Simulation summary

Formula & Space group & Case & Functional & Calculated band gap [eV] \\
\hline
LaAgOSe & P4/nmm, No. 129 & (100) slab, 10.2 Å film & vdW-DF2 & 0.6 \\